Calculated properties

Compound	Space group	Functional	Energy above hull [meV/atom]	Density [g/cm³]	Formation energy with spin-orbit coupling [eV/atom]
tetragonal NiBiSr2O6	I4/m	r2SCAN+U	57	6.94	-1.891